DFT results

Formula & Case & Functional & Remark & Stable charge state at the Si VBM [e] & Stable charge state at the Si CBM [e] \\
\hline
substitutional N_Si near the interface of SiO2 with an Si(001) substrate & depth 1.5 Å in Si (interface 2), 2 O + 2 Si coordination & r2SCAN & one site in one model; shallow levels aren't counted; a nearby site is lower; a lower state of another sort isn't counted; includes a wider rearrangement of the stack; its rebonding leaves an atom further out short of a bond & 0.00 & -1 \\
B substituting for the Si atom at a dangling-bond site (three Si back bonds) near the HfO2/Si(001) interface & depth 0.7 Å in the Si, lower (001) face against HfO2, interface 2 & HISS & one site in one model; shallow levels aren't counted & 0.00 & -1 \\